compound; space group; case; theory; remark; result
Al; -; O hopping between interstitial positions, path: the lowest for long-range travel; PBEsol; -; migration barrier 1.04 eV
alpha-quartz GeO2; P3121; Li migration by the interstitial mechanism, path: the lowest for long-range travel along one line, charge +1; r2SCAN; not checked against measurements; "migration barrier 0.20 eV; ΔV_m (> 0 if the migration barrier rises under compression) 0.9 Å³; rate of change of the diffusion barrier with equibiaxial tensile strain in the (001) plane -9 meV/%; lower limit over orientations of the slope of hopping barrier versus tensile strain, uniaxial loading along [100] -13 meV/%; maximum strain derivative of the migration barrier over orientations, uniaxial stress along [100] (tensile strain positive) 18 meV/%"
NiSi; Pnma; Mg migration by the interstitial mechanism, axes b < a < c; optB86b-vdW on r²SCAN geometries; not checked against measurements; "E_m along [010] 1.63 eV; migration energy for three-dimensional diffusion 1.95 eV; formation energy of the highest transition state for Mg migration, referenced to bulk Mg 4.43 eV; ΔE (true interstitial − most stable form, on a host atom's site) 0.47 eV; diffusion barrier between interstitial sites, excluding paths that rest on a host atom's site 1.53 eV"
Mo; -; B hopping between interstitial positions, path: the lowest for long-range travel; RPBE; -; migration barrier 1.21 eV
diffusion of the Si self-interstitial along the coincidence interface of Si-terminated CoSi2(111) with two sheets of graphene; -; 3:7 surface unit cell match, twist angle 10.9°, graphene strain 0.1% and 0.1%; RPBE+D4; "the same calculation in r2SCAN missed its lab check; an idealized interface; the defect's lowest form includes an antisite, and might come apart; its dispersion energy is unsure"; "E_m along [-101] 1.90 eV; E_m along [1-21] 1.90 eV; lowest-direction migration energy relative to bulk -1.08 eV; migration barrier in the easiest direction minus the bulk's, plus the segregation energy -2.88 eV"
TiSi2; Fddd; point defect Ti(i), a < b < c; r2SCAN; this method missed its lab check on diffusion in compounds; "E_m (∥ a) 0.99 eV; E_a for diffusion ∥ a, including the formation energy, stoichiometric material at 300 °C 4.79 eV; b-axis migration barrier 1.09 eV; b-axis diffusion activation energy, E_f + E_m, stoichiometric crystal at 300 °C 4.89 eV; migration energy along the c axis 0.99 eV; defect formation energy plus migration barrier along the c axis, stoichiometric crystal at 300 °C 4.79 eV"
AlZr; Cmcm; point defect v(Al); r2SCAN; "this method missed its lab check on diffusion in compounds; a lower path may exist; uses lower magnetic states in which it wasn't relaxed"; "b-axis migration barrier 4.96 eV; b-axis diffusion activation energy, E_f + E_m, stoichiometric crystal at 300 °C 7.13 eV"
AlAu; P21/m; point defect Au(i), unit cell angle β = 92°; RPBE; the same calculation in r2SCAN missed its lab check on diffusion in compounds; "energy barrier for defect migration across (100) 0.85 eV; activation energy of diffusion, formation plus migration, across (100), stoichiometric crystal at 300 °C 2.50 eV; b-axis migration barrier 0.39 eV; b-axis diffusion activation energy, E_f + E_m, stoichiometric crystal at 300 °C 2.03 eV; migration barrier along the b axis relative to the lowest metastable state on the path 0.31 eV; energy barrier for defect migration across (001) 0.87 eV"